{"compound": "CaPt4Ag", "space_group": "F-43m", "method": "LDA (VWN)", "remark": "doubtful", "density of states within about 0.2 eV of the Fermi level [states/eV per atom]": 0.542}
{"compound": "GaAlBAs3", "space_group": "Cm", "system": "on the lattice of GaAlBP3", "method": "r2SCAN meta-GGA", "elastic Debye temperature [K]": 450.0}
{"compound": "Pb7S5Se2", "space_group": "R-3m", "system": "at 4 GPa", "method": "DFT (PBEsol)", "volume [Å³/atom]": 24.9}
{"compound": "WTaTe4", "space_group": "Cmm2", "method": "vdW-DF", "density of states within about 0.2 eV of the Fermi level [states/eV per atom]": 0.549}